Relaxed structures from a DFT study of Na on C's site in C (Fd-3m)

They can include metastable forms and reference structures, such as a clean host or a free molecule. Learned potentials proposed many of the starting structures, and made any amorphous part.

A periodic cell (C215Na, charge -3), relaxed in HSE06:
216
Lattice="0 0 10.6793 0 -10.6793 0 10.6793 0 0" pbc="T T T"
C 4.21 -6.88 0.24
C 2.019 -4.689 0.239
C 0.442 -10.236 0.445
C 4.006 -10.236 0.444
C 7.574 -10.243 0.446
C 2.23 -8.451 0.45
C 9.343 -8.458 0.445
C 0.449 -6.67 0.45
C 7.567 -6.676 0.444
C 5.781 -4.9 0.45
C 9.342 -4.893 0.444
C 4 -3.118 0.45
C 7.566 -3.112 0.445
C 2.224 -1.333 0.444
C 5.788 -1.333 0.445
C 9.335 -1.326 0.446
C 5.818 -8.487 0.455
C 0.412 -3.082 0.455
C 6.695 -9.365 1.331
C 10.214 -9.365 1.339
C 3.115 -9.342 1.335
C 4.919 -7.589 1.301
C 8.454 -7.565 1.335
Na 3.115 -5.784 1.335
C 6.672 -5.785 1.335
C 10.237 -5.785 1.335
C 1.31 -3.98 1.301
C 8.454 -4.004 1.335
C 3.115 -2.227 1.335
C 6.695 -2.204 1.339
C 10.214 -2.204 1.331
C 1.335 -0.445 1.335
C 4.895 -0.445 1.335
C 8.454 -0.445 1.335
C 1.31 -7.589 1.369
C 4.92 -3.98 1.369
C 2.224 -10.236 2.226
C 5.788 -10.236 2.225
C 9.335 -10.243 2.223
C 0.412 -8.487 2.215
C 4 -8.451 2.22
C 7.566 -8.458 2.225
C 5.781 -6.67 2.22
C 9.342 -6.676 2.226
C 0.449 -4.9 2.22
C 7.567 -4.893 2.226
C 2.23 -3.118 2.22
C 5.818 -3.082 2.215
C 9.343 -3.112 2.225
C 0.442 -1.333 2.225
C 4.006 -1.333 2.226
C 7.574 -1.326 2.223
C 2.019 -6.88 2.43
C 4.21 -4.689 2.43
C 1.33 -9.356 3.119
C 4.891 -9.341 3.111
C 8.453 -9.346 3.116
C 3.081 -7.589 3.14
C 6.671 -7.56 3.111
C 10.223 -7.569 3.119
C 1.31 -5.818 3.14
C 4.92 -5.751 3.14
C 8.455 -5.785 3.115
C 3.149 -3.98 3.14
C 6.686 -4 3.119
C 10.238 -4.009 3.111
C 1.339 -2.228 3.111
C 4.899 -2.213 3.119
C 8.456 -2.223 3.116
C 3.115 -0.445 3.115
C 6.676 -0.443 3.116
C 10.233 -0.447 3.116
C 0.443 -10.238 4.007
C 4.005 -10.236 4.008
C 7.563 -10.233 4.005
C 2.235 -8.487 4.038
C 5.781 -8.451 4.001
C 9.34 -8.456 4.007
C 0.412 -6.665 4.038
C 4 -6.67 4.001
C 7.566 -6.674 4.008
C 2.23 -4.9 4.001
C 5.818 -4.904 4.038
C 9.343 -4.895 4.008
C 0.448 -3.118 4.001
C 3.995 -3.082 4.038
C 7.569 -3.113 4.007
C 2.225 -1.333 4.008
C 5.787 -1.331 4.007
C 9.346 -1.336 4.005
C 3.111 -9.365 4.915
C 6.673 -9.343 4.893
C 10.234 -9.345 4.895
C 1.33 -7.569 4.906
C 4.891 -7.56 4.891
C 8.453 -7.566 4.896
C 3.115 -5.785 4.892
C 6.695 -5.781 4.915
C 10.214 -5.788 4.915
C 1.339 -4.009 4.891
C 4.899 -4 4.906
C 8.456 -4.003 4.896
C 3.118 -2.204 4.915
C 6.675 -2.224 4.895
C 10.236 -2.227 4.893
C 1.333 -0.447 4.896
C 4.896 -0.443 4.896
C 8.454 -0.445 4.895
C 2.226 -10.243 5.794
C 5.785 -10.233 5.783
C 9.344 -10.235 5.785
C 0.443 -8.456 5.789
C 4.005 -8.458 5.787
C 7.563 -8.455 5.783
C 2.224 -6.676 5.787
C 5.788 -6.674 5.787
C 9.335 -6.673 5.794
C 0.442 -4.895 5.787
C 4.006 -4.893 5.787
C 7.574 -4.896 5.794
C 2.225 -3.112 5.787
C 5.787 -3.113 5.789
C 9.346 -3.115 5.783
C 0.445 -1.336 5.783
C 4.003 -1.326 5.794
C 7.565 -1.335 5.785
C 1.333 -9.346 6.676
C 4.896 -9.346 6.673
C 8.454 -9.345 6.675
C 3.115 -7.565 6.675
C 6.676 -7.566 6.673
C 10.233 -7.566 6.676
C 1.335 -5.785 6.675
C 4.895 -5.785 6.675
C 8.454 -5.785 6.675
C 3.115 -4.004 6.675
C 6.676 -4.003 6.676
C 10.233 -4.003 6.673
C 1.333 -2.223 6.673
C 4.896 -2.223 6.676
C 8.454 -2.225 6.675
C 3.115 -0.445 6.675
C 6.675 -0.445 6.675
C 10.234 -0.445 6.675
C 0.445 -10.233 7.566
C 4.003 -10.243 7.555
C 7.565 -10.235 7.564
C 2.225 -8.458 7.563
C 5.787 -8.456 7.56
C 9.346 -8.455 7.566
C 0.442 -6.674 7.563
C 4.006 -6.676 7.562
C 7.574 -6.673 7.555
C 2.224 -4.893 7.562
C 5.788 -4.895 7.563
C 9.335 -4.896 7.555
C 0.443 -3.113 7.56
C 4.005 -3.112 7.563
C 7.563 -3.115 7.566
C 2.226 -1.326 7.555
C 5.785 -1.336 7.566
C 9.344 -1.335 7.564
C 3.118 -9.365 8.434
C 4.899 -7.569 8.443
C 6.695 -5.788 8.434
C 10.214 -5.781 8.434
C 1.33 -4 8.443
C 3.111 -2.204 8.434
C 6.675 -9.345 8.454
C 10.236 -9.343 8.456
C 1.339 -7.56 8.458
C 8.456 -7.566 8.453
C 3.115 -5.785 8.457
C 4.891 -4.009 8.458
C 8.453 -4.003 8.453
C 6.673 -2.227 8.456
C 10.234 -2.224 8.454
C 1.333 -0.443 8.453
C 4.896 -0.447 8.453
C 8.454 -0.445 8.454
C 2.225 -10.236 9.341
C 5.787 -10.238 9.342
C 9.346 -10.233 9.344
C 0.448 -8.451 9.348
C 3.995 -8.487 9.311
C 7.569 -8.456 9.342
C 2.23 -6.67 9.348
C 5.818 -6.665 9.311
C 9.343 -6.674 9.341
C 0.412 -4.904 9.311
C 4 -4.9 9.348
C 7.566 -4.895 9.341
C 2.235 -3.082 9.311
C 5.781 -3.118 9.348
C 9.34 -3.113 9.342
C 0.443 -1.331 9.342
C 4.005 -1.333 9.341
C 7.563 -1.336 9.344
C 4.899 -9.356 10.23
C 1.339 -9.341 10.238
C 8.456 -9.346 10.233
C 3.149 -7.589 10.21
C 6.686 -7.569 10.23
C 10.238 -7.56 10.238
C 1.31 -5.751 10.21
C 4.919 -5.818 10.21
C 8.454 -5.785 10.234
C 3.081 -3.98 10.21
C 6.671 -4.009 10.238
C 10.223 -4 10.23
C 1.33 -2.213 10.23
C 4.891 -2.228 10.238
C 8.453 -2.223 10.233
C 3.115 -0.445 10.234
C 6.676 -0.447 10.233
C 10.233 -0.443 10.233

A periodic cell (C215Na, charge -2, net moment 1 μB), relaxed in HSE06:
216
Lattice="0 0 10.6793 0 -10.6793 0 10.6793 0 0" pbc="T T T"
C 4.191 -6.861 0.258
C 2.038 -4.708 0.258
C 0.442 -10.235 0.445
C 4.006 -10.235 0.443
C 7.573 -10.243 0.446
C 9.343 -8.457 0.445
C 2.229 -8.45 0.45
C 0.449 -6.67 0.45
C 7.568 -6.677 0.443
C 5.786 -4.903 0.445
C 9.343 -4.894 0.443
C 3.997 -3.113 0.445
C 7.567 -3.113 0.444
C 2.223 -1.331 0.443
C 5.787 -1.332 0.444
C 9.336 -1.326 0.446
C 5.818 -8.486 0.452
C 0.413 -3.082 0.452
C 6.694 -9.364 1.331
C 10.216 -9.363 1.338
C 3.114 -9.341 1.334
C 4.918 -7.591 1.299
C 8.455 -7.565 1.335
C 6.677 -5.785 1.335
C 10.237 -5.785 1.334
C 1.309 -3.981 1.299
C 4.927 -3.972 1.349
C 8.456 -4.004 1.334
C 3.114 -2.223 1.335
C 6.692 -2.207 1.335
C 10.215 -2.205 1.331
C 1.334 -0.444 1.335
C 4.896 -0.443 1.334
C 8.454 -0.446 1.334
C 1.314 -7.585 1.363
Na 3.187 -5.712 1.408
C 2.223 -10.235 2.226
C 5.788 -10.235 2.224
C 9.336 -10.243 2.224
C 0.415 -8.485 2.216
C 4 -8.451 2.22
C 7.567 -8.458 2.224
C 5.786 -6.674 2.217
C 9.343 -6.676 2.226
C 0.448 -4.9 2.22
C 7.569 -4.894 2.226
C 2.225 -3.113 2.217
C 5.821 -3.078 2.224
C 9.343 -3.111 2.224
C 0.441 -1.332 2.224
C 4.006 -1.33 2.226
C 7.572 -1.327 2.225
C 2.038 -6.862 2.412
C 4.256 -4.644 2.476
C 1.33 -9.354 3.119
C 4.891 -9.341 3.111
C 8.453 -9.346 3.116
C 3.079 -7.591 3.138
C 6.673 -7.563 3.112
C 10.224 -7.569 3.119
C 1.309 -5.82 3.138
C 4.927 -5.771 3.148
C 8.456 -5.785 3.116
C 3.128 -3.972 3.148
C 6.691 -3.998 3.122
C 10.237 -4.009 3.111
C 1.336 -2.226 3.112
C 4.901 -2.208 3.122
C 8.457 -2.223 3.116
C 3.114 -0.443 3.116
C 6.677 -0.442 3.116
C 10.233 -0.446 3.116
C 0.443 -10.238 4.007
C 4.004 -10.235 4.008
C 7.564 -10.233 4.005
C 2.232 -8.486 4.038
C 5.782 -8.453 4.002
C 9.341 -8.457 4.007
C 0.413 -6.667 4.038
C 3.997 -6.674 4.006
C 7.567 -6.676 4.007
C 2.225 -4.903 4.006
C 5.821 -4.896 4.041
C 9.343 -4.895 4.008
C 0.446 -3.118 4.002
C 4.004 -3.078 4.041
C 7.572 -3.11 4.009
C 2.224 -1.332 4.007
C 5.789 -1.328 4.009
C 9.346 -1.335 4.005
C 3.111 -9.364 4.914
C 6.673 -9.343 4.894
C 10.234 -9.345 4.896
C 1.33 -7.57 4.906
C 4.892 -7.563 4.893
C 8.453 -7.567 4.897
C 3.114 -5.785 4.897
C 6.692 -5.785 4.913
C 10.215 -5.789 4.914
C 1.336 -4.008 4.893
C 4.901 -3.998 4.912
C 8.457 -4.003 4.897
C 3.115 -2.207 4.913
C 6.677 -2.222 4.897
C 10.235 -2.226 4.894
C 1.333 -0.446 4.897
C 4.896 -0.442 4.897
C 8.455 -0.444 4.895
C 2.226 -10.243 5.793
C 5.785 -10.233 5.784
C 9.344 -10.234 5.785
C 0.443 -8.457 5.79
C 4.004 -8.458 5.787
C 7.564 -8.455 5.784
C 2.223 -6.677 5.788
C 5.787 -6.676 5.787
C 9.336 -6.674 5.793
C 0.441 -4.896 5.787
C 4.006 -4.894 5.789
C 7.572 -4.895 5.792
C 2.224 -3.113 5.787
C 5.789 -3.11 5.792
C 9.346 -3.114 5.784
C 0.444 -1.336 5.784
C 4.004 -1.327 5.792
C 7.566 -1.334 5.786
C 1.333 -9.346 6.677
C 4.896 -9.346 6.673
C 8.455 -9.345 6.675
C 3.115 -7.565 6.676
C 6.677 -7.567 6.673
C 10.233 -7.566 6.677
C 1.334 -5.785 6.676
C 4.896 -5.785 6.676
C 8.454 -5.785 6.674
C 3.114 -4.004 6.676
C 6.677 -4.003 6.678
C 10.233 -4.003 6.673
C 1.333 -2.223 6.673
C 4.896 -2.223 6.678
C 8.455 -2.224 6.675
C 3.114 -0.446 6.674
C 6.675 -0.444 6.675
C 10.234 -0.445 6.675
C 0.445 -10.233 7.566
C 4.003 -10.243 7.556
C 7.565 -10.234 7.565
C 2.225 -8.457 7.563
C 5.787 -8.457 7.561
C 9.346 -8.455 7.566
C 0.442 -6.675 7.563
C 4.006 -6.676 7.564
C 7.573 -6.674 7.556
C 2.223 -4.894 7.564
C 5.788 -4.895 7.563
C 9.336 -4.896 7.556
C 0.443 -3.113 7.561
C 4.004 -3.111 7.563
C 7.564 -3.114 7.566
C 2.226 -1.326 7.556
C 5.785 -1.335 7.566
C 9.344 -1.334 7.565
C 3.118 -9.363 8.436
C 4.899 -7.569 8.444
C 6.694 -5.789 8.435
C 10.216 -5.781 8.436
C 1.33 -4 8.444
C 3.111 -2.205 8.435
C 6.676 -9.345 8.454
C 10.236 -9.343 8.456
C 1.339 -7.561 8.458
C 8.457 -7.566 8.453
C 3.114 -5.785 8.457
C 4.891 -4.009 8.458
C 8.453 -4.003 8.453
C 6.673 -2.226 8.456
C 10.234 -2.224 8.454
C 1.333 -0.443 8.453
C 4.896 -0.446 8.453
C 8.455 -0.445 8.454
C 2.225 -10.235 9.341
C 5.787 -10.238 9.342
C 9.346 -10.233 9.344
C 0.448 -8.451 9.348
C 3.996 -8.485 9.314
C 7.569 -8.457 9.342
C 2.229 -6.67 9.349
C 5.818 -6.667 9.312
C 9.343 -6.675 9.341
C 0.415 -4.903 9.314
C 4 -4.9 9.347
C 7.567 -4.896 9.341
C 2.232 -3.082 9.312
C 5.782 -3.118 9.346
C 9.341 -3.113 9.342
C 0.443 -1.33 9.342
C 4.004 -1.332 9.341
C 7.564 -1.336 9.344
C 4.899 -9.354 10.23
C 1.339 -9.341 10.238
C 8.457 -9.346 10.233
C 3.143 -7.585 10.213
C 6.686 -7.57 10.229
C 10.238 -7.561 10.238
C 1.314 -5.756 10.213
C 4.918 -5.82 10.208
C 8.455 -5.785 10.234
C 3.079 -3.981 10.208
C 6.673 -4.008 10.236
C 10.224 -4 10.23
C 1.33 -2.213 10.229
C 4.892 -2.226 10.236
C 8.453 -2.223 10.232
C 3.115 -0.444 10.234
C 6.677 -0.446 10.232
C 10.233 -0.443 10.233

A periodic cell (C215Na, charge -1, net moment 2 μB), relaxed in HSE06:
216
Lattice="0 0 10.6793 0 -10.6793 0 10.6793 0 0" pbc="T T T"
C 0.428 -10.235 0.428
C 4.006 -10.235 0.442
C 7.58 -10.231 0.429
C 2.227 -8.456 0.445
C 9.346 -8.452 0.444
C 5.79 -8.449 0.435
C 0.446 -6.675 0.446
C 4.009 -6.656 0.427
C 7.566 -6.674 0.444
C 2.223 -4.897 0.442
C 5.787 -4.893 0.443
C 9.344 -4.895 0.444
C 0.442 -3.117 0.443
C 4.005 -3.133 0.427
C 7.564 -3.114 0.446
C 2.219 -1.343 0.429
C 5.784 -1.333 0.445
C 9.341 -1.337 0.443
C 6.702 -9.35 1.306
C 3.123 -9.345 1.331
C 10.232 -9.345 1.333
C 1.338 -7.566 1.336
C 8.458 -7.563 1.333
C 4.89 -7.532 1.302
C 3.116 -5.782 1.331
C 6.677 -5.78 1.333
C 10.234 -5.786 1.334
C 1.331 -4.012 1.33
C 4.896 -4.008 1.332
C 8.453 -4.004 1.334
C 3.117 -2.262 1.298
C 6.673 -2.222 1.337
C 10.227 -2.229 1.331
C 1.301 -0.446 1.299
C 4.895 -0.439 1.332
C 8.455 -0.445 1.332
C 2.198 -10.252 2.19
C 5.804 -10.206 2.205
C 9.342 -10.234 2.224
C 0.447 -8.456 2.226
C 7.573 -8.45 2.221
C 4.039 -8.427 2.198
C 2.227 -6.675 2.226
C 5.79 -6.664 2.22
C 9.346 -6.673 2.223
C 0.442 -4.897 2.223
C 4.006 -4.895 2.223
C 7.567 -4.893 2.223
C 2.219 -3.131 2.217
C 5.784 -3.114 2.227
C 9.341 -3.117 2.223
C 3.996 -1.369 2.191
C 0.43 -1.342 2.218
C 7.561 -1.331 2.229
C 5.058 -9.174 2.945
C 2.888 -0.688 2.871
C 1.333 -9.35 3.12
C 8.454 -9.343 3.114
C 3.123 -7.56 3.115
C 10.232 -7.562 3.115
C 6.702 -7.535 3.121
C 1.332 -5.782 3.114
C 4.897 -5.782 3.113
C 8.462 -5.778 3.116
C 3.114 -4.009 3.113
C 6.678 -4.007 3.115
C 10.227 -4.012 3.115
C 1.301 -2.261 3.114
C 4.895 -2.228 3.12
C 8.455 -2.227 3.115
C 6.669 -0.44 3.12
C 10.229 -0.447 3.113
C 0.441 -10.234 4.005
Na 3.845 -10.234 4.005
C 7.561 -10.234 4.005
C 9.342 -8.454 4.004
C 2.198 -8.419 4.023
C 5.804 -8.434 3.977
C 0.428 -6.657 4.006
C 4.006 -6.672 4.005
C 7.58 -6.658 4.001
C 2.224 -4.895 4.005
C 5.786 -4.895 4.005
C 9.345 -4.895 4.005
C 0.428 -3.132 4.004
C 4.006 -3.117 4.004
C 7.58 -3.131 4.008
C 2.198 -1.37 3.987
C 5.804 -1.355 4.033
C 9.342 -1.336 4.005
C 6.669 -9.35 4.89
C 10.229 -9.342 4.897
C 4.895 -7.562 4.889
C 8.455 -7.562 4.895
C 1.301 -7.529 4.896
C 3.114 -5.78 4.896
C 6.678 -5.782 4.894
C 10.227 -5.777 4.895
C 1.332 -4.007 4.896
C 4.897 -4.007 4.897
C 8.462 -4.012 4.894
C 6.702 -2.254 4.889
C 3.123 -2.229 4.895
C 10.232 -2.227 4.895
C 1.333 -0.439 4.889
C 8.454 -0.446 4.896
C 2.888 -9.101 5.138
C 5.058 -0.615 5.065
C 5.804 -10.262 5.805
C 2.198 -10.216 5.82
C 9.342 -10.235 5.786
C 7.561 -8.458 5.781
C 0.43 -8.447 5.792
C 3.996 -8.42 5.819
C 2.219 -6.658 5.793
C 5.784 -6.675 5.783
C 9.341 -6.672 5.786
C 0.442 -4.892 5.787
C 4.006 -4.894 5.786
C 7.567 -4.896 5.786
C 2.227 -3.114 5.784
C 5.79 -3.125 5.79
C 9.346 -3.116 5.787
C 4.039 -1.362 5.812
C 0.447 -1.334 5.784
C 7.573 -1.339 5.789
C 1.301 -9.343 6.711
C 4.895 -9.35 6.678
C 8.455 -9.344 6.677
C 6.673 -7.567 6.672
C 10.227 -7.56 6.679
C 3.117 -7.527 6.712
C 1.331 -5.777 6.679
C 4.896 -5.782 6.678
C 8.453 -5.785 6.675
C 3.116 -4.007 6.679
C 6.677 -4.009 6.677
C 10.234 -4.003 6.676
C 4.89 -2.257 6.707
C 1.338 -2.223 6.673
C 8.458 -2.227 6.676
C 3.123 -0.445 6.679
C 6.702 -0.439 6.704
C 10.232 -0.445 6.677
C 0.428 -10.233 7.582
C 4.006 -10.234 7.567
C 7.58 -10.238 7.581
C 5.784 -8.456 7.564
C 9.341 -8.453 7.567
C 2.219 -8.446 7.581
C 0.442 -6.672 7.567
C 4.005 -6.656 7.583
C 7.564 -6.675 7.564
C 2.223 -4.892 7.567
C 5.787 -4.896 7.567
C 9.344 -4.894 7.565
C 0.446 -3.114 7.564
C 4.009 -3.133 7.583
C 7.566 -3.116 7.566
C 2.227 -1.334 7.564
C 5.79 -1.34 7.575
C 9.346 -1.337 7.566
C 3.114 -9.343 8.459
C 6.678 -9.345 8.457
C 10.227 -9.344 8.462
C 1.331 -7.56 8.462
C 4.896 -7.561 8.458
C 8.453 -7.564 8.454
C 3.115 -5.776 8.463
C 6.676 -5.785 8.454
C 10.233 -5.784 8.456
C 1.334 -4.004 8.454
C 4.895 -4.013 8.463
C 8.455 -4.005 8.455
C 3.116 -2.229 8.457
C 6.677 -2.227 8.459
C 10.234 -2.226 8.453
C 1.332 -0.446 8.457
C 4.897 -0.447 8.457
C 8.462 -0.444 8.462
C 2.224 -10.234 9.344
C 5.786 -10.234 9.344
C 9.345 -10.234 9.344
C 0.442 -8.452 9.347
C 4.006 -8.453 9.345
C 7.567 -8.453 9.343
C 2.223 -6.672 9.347
C 5.787 -6.672 9.343
C 9.344 -6.674 9.345
C 0.444 -4.895 9.344
C 4.006 -4.895 9.344
C 7.565 -4.895 9.344
C 2.223 -3.117 9.342
C 5.787 -3.117 9.346
C 9.344 -3.115 9.344
C 0.442 -1.337 9.342
C 4.006 -1.336 9.344
C 7.567 -1.337 9.346
C 1.332 -9.343 10.232
C 4.897 -9.343 10.232
C 8.462 -9.345 10.227
C 3.116 -7.56 10.232
C 6.677 -7.562 10.23
C 10.234 -7.564 10.236
C 1.334 -5.785 10.235
C 4.895 -5.776 10.226
C 8.455 -5.784 10.234
C 3.115 -4.013 10.226
C 6.676 -4.004 10.235
C 10.233 -4.006 10.233
C 1.331 -2.229 10.227
C 4.896 -2.228 10.231
C 8.453 -2.225 10.235
C 3.114 -0.446 10.23
C 6.678 -0.445 10.232
C 10.227 -0.445 10.227

A periodic cell (C215Na, net moment 3 μB), relaxed in HSE06:
216
Lattice="0 0 10.6793 0 -10.6793 0 10.6793 0 0" pbc="T T T"
C 0.438 -10.241 0.431
C 4.004 -10.234 0.445
C 7.562 -10.236 0.443
C 2.225 -8.454 0.441
C 5.8 -8.453 0.429
C 9.328 -8.455 0.429
C 0.445 -6.675 0.445
C 4.011 -6.668 0.431
C 7.566 -6.672 0.443
C 2.226 -4.878 0.429
C 5.787 -4.892 0.443
C 9.345 -4.895 0.445
C 0.443 -3.117 0.443
C 4.007 -3.112 0.443
C 7.564 -3.115 0.444
C 2.223 -1.351 0.429
C 5.784 -1.334 0.445
C 9.342 -1.337 0.443
C 3.111 -9.341 1.33
C 6.677 -9.345 1.332
C 10.201 -9.345 1.302
C 1.338 -7.568 1.33
C 4.927 -7.564 1.302
C 8.452 -7.564 1.332
C 3.115 -5.752 1.302
C 6.68 -5.78 1.331
C 10.235 -5.786 1.336
C 1.334 -4.002 1.332
C 4.898 -3.998 1.331
C 8.455 -4.005 1.334
C 3.115 -2.227 1.332
C 6.674 -2.224 1.334
C 10.23 -2.231 1.331
C 1.334 -0.478 1.302
C 4.893 -0.444 1.336
C 8.448 -0.449 1.331
C 2.209 -10.263 2.196
C 5.784 -10.234 2.226
C 9.331 -10.241 2.219
C 0.416 -8.47 2.196
C 7.564 -8.454 2.223
C 4.033 -8.438 2.196
C 5.798 -6.668 2.219
C 9.344 -6.675 2.226
C 2.241 -6.646 2.196
C 0.445 -4.894 2.226
C 4.011 -4.881 2.219
C 7.566 -4.892 2.223
C 2.225 -3.115 2.223
C 5.787 -3.112 2.223
C 9.342 -3.117 2.223
C 0.438 -1.348 2.219
C 4.004 -1.335 2.226
C 7.562 -1.337 2.223
C 1.128 -9.551 2.908
C 3.322 -7.357 2.908
C 4.899 -9.341 3.118
C 8.45 -9.346 3.113
C 6.678 -7.562 3.113
C 10.229 -7.568 3.118
C 1.338 -5.78 3.118
C 4.927 -5.752 3.114
C 8.452 -5.781 3.115
C 3.116 -4.001 3.113
C 6.681 -3.997 3.114
C 10.231 -4.002 3.115
C 1.333 -2.228 3.113
C 4.898 -2.227 3.115
C 8.447 -2.232 3.114
C 10.201 -0.478 3.114
C 3.111 -0.45 3.118
C 6.677 -0.448 3.115
C 0.416 -10.263 3.989
C 4.033 -10.263 4.021
C 7.564 -10.236 4.005
Na 2.224 -8.454 4.005
C 5.788 -8.454 4.005
C 9.34 -8.454 4.005
C 7.564 -6.673 4.005
C 0.416 -6.646 4.021
C 4.033 -6.646 3.989
C 2.225 -4.89 4.005
C 5.8 -4.878 4.004
C 9.328 -4.878 4.006
C 0.443 -3.115 4.005
C 4.006 -3.115 4.005
C 7.564 -3.115 4.005
C 5.8 -1.351 4.006
C 9.328 -1.351 4.004
C 2.225 -1.339 4.005
C 6.678 -9.346 4.897
C 10.229 -9.341 4.891
C 4.899 -7.568 4.891
C 8.45 -7.562 4.897
C 3.111 -5.78 4.891
C 6.677 -5.781 4.895
C 10.201 -5.752 4.896
C 1.333 -4.001 4.897
C 4.898 -4.002 4.895
C 8.447 -3.997 4.895
C 3.116 -2.228 4.897
C 6.681 -2.232 4.895
C 10.231 -2.227 4.895
C 4.927 -0.477 4.896
C 1.338 -0.45 4.891
C 8.452 -0.448 4.895
C 3.321 -9.551 5.102
C 1.128 -7.357 5.102
C 2.241 -10.263 5.813
C 5.798 -10.241 5.791
C 9.344 -10.234 5.784
C 4.033 -8.47 5.813
C 7.564 -8.454 5.787
C 0.416 -8.438 5.813
C 5.784 -6.675 5.784
C 9.331 -6.668 5.791
C 2.209 -6.646 5.813
C 0.438 -4.881 5.791
C 4.004 -4.894 5.784
C 7.562 -4.892 5.787
C 2.225 -3.115 5.787
C 5.787 -3.117 5.787
C 9.342 -3.112 5.787
C 0.445 -1.335 5.784
C 4.011 -1.348 5.791
C 7.566 -1.337 5.787
C 1.338 -9.341 6.68
C 4.927 -9.345 6.707
C 8.452 -9.345 6.678
C 3.111 -7.568 6.68
C 6.677 -7.564 6.678
C 10.201 -7.564 6.708
C 1.334 -5.752 6.708
C 4.893 -5.786 6.674
C 8.448 -5.78 6.679
C 3.115 -4.002 6.678
C 6.674 -4.005 6.676
C 10.23 -3.998 6.679
C 1.334 -2.227 6.678
C 4.898 -2.231 6.679
C 8.455 -2.224 6.676
C 3.115 -0.477 6.707
C 6.68 -0.449 6.679
C 10.235 -0.444 6.674
C 0.445 -10.234 7.565
C 4.011 -10.241 7.578
C 7.566 -10.236 7.567
C 2.225 -8.454 7.569
C 5.8 -8.455 7.581
C 9.328 -8.453 7.581
C 0.438 -6.668 7.578
C 4.004 -6.675 7.565
C 7.562 -6.672 7.567
C 2.223 -4.878 7.581
C 5.784 -4.895 7.564
C 9.342 -4.892 7.567
C 0.443 -3.112 7.567
C 4.007 -3.117 7.567
C 7.564 -3.115 7.566
C 2.226 -1.351 7.581
C 5.787 -1.337 7.567
C 9.345 -1.334 7.564
C 3.116 -9.346 8.458
C 6.681 -9.345 8.462
C 10.231 -9.345 8.457
C 1.333 -7.562 8.458
C 4.898 -7.564 8.457
C 8.447 -7.564 8.462
C 3.115 -5.781 8.457
C 6.674 -5.783 8.454
C 10.23 -5.78 8.461
C 1.334 -3.997 8.462
C 4.896 -4.005 8.454
C 8.453 -4.004 8.456
C 3.115 -2.232 8.462
C 6.675 -2.226 8.456
C 10.233 -2.224 8.454
C 1.334 -0.448 8.457
C 4.898 -0.449 8.461
C 8.455 -0.446 8.454
C 2.225 -10.236 9.345
C 5.787 -10.236 9.347
C 9.342 -10.236 9.342
C 0.443 -8.454 9.345
C 4.006 -8.454 9.345
C 7.564 -8.454 9.345
C 2.225 -6.673 9.345
C 5.787 -6.672 9.342
C 9.342 -6.672 9.347
C 0.443 -4.892 9.347
C 4.007 -4.892 9.342
C 7.564 -4.894 9.345
C 2.225 -3.115 9.345
C 5.785 -3.115 9.345
C 9.343 -3.115 9.345
C 0.443 -1.337 9.342
C 4.007 -1.337 9.347
C 7.564 -1.336 9.345
C 1.333 -9.346 10.231
C 4.898 -9.345 10.232
C 8.447 -9.345 10.227
C 3.116 -7.562 10.231
C 6.681 -7.564 10.227
C 10.231 -7.564 10.232
C 1.334 -5.781 10.232
C 4.898 -5.78 10.228
C 8.455 -5.783 10.235
C 3.115 -3.997 10.227
C 6.675 -4.004 10.234
C 10.233 -4.005 10.235
C 1.334 -2.232 10.227
C 4.896 -2.224 10.235
C 8.453 -2.226 10.234
C 3.115 -0.448 10.232
C 6.674 -0.446 10.235
C 10.23 -0.449 10.228
